Compound & Functional & Result \\
\hline
P4/nmm LaCuOS(102) on P4/nmm LaCuOSe(102) & r2SCAN+rVV10 with HSE06 band edges & barrier height for holes going from LaCuOS to LaCuOSe -0.383 eV; barrier height for electrons going from LaCuOSe to LaCuOS -0.150 eV \\
P4/nmm LaOCl(001) on Pm$\bar{3}$m BaSnO$_{3}$(100) & r2SCAN+rVV10 with HSE06 band edges & barrier height for holes going from LaOCl to BaSnO$_{3}$ -1.93 eV; barrier height for electrons going from BaSnO$_{3}$ to LaOCl 1.09 eV \\